DFT results

Within r2SCAN+rVV10, perovskite-type SrZrO$_{3}$ with 1 Zr atom and 2 O atoms removed from a cell of 8 formula units (minimum-energy configuration among those examined, symmetry P1, at zero applied stress) (remark: not checked against measurements; the perovskite cell is partly reconstructed) is found to have a mean bond length of Sr of 2.592 Å, a shortest bond of Sr of 2.313 Å, an effective coordination number of Sr of 6.8, a largest displacement of Sr from its ideal site of 2.98 Å, a mean bond length of Zr of 2.076 Å and a shortest bond of Zr of 1.922 Å. Ga/Ta-substituted SrZrO$_{3}$ in the perovskite structure (1 Zr-site Ga and 1 Zr-site Ta per 8 f.u.) (most stable configuration found, cell and ions fully relaxed, P$\bar{1}$ symmetry) was studied in r2SCAN+rVV10 (remark: not checked against measurements), where its mean bond length of Sr equals 2.697 Å, its shortest bond of Sr equals 2.485 Å, its effective coordination number of Sr equals 8.5, its largest displacement of Sr from its ideal site equals 0.20 Å, its mean bond length of Zr equals 2.088 Å and its shortest bond of Zr equals 2.067 Å.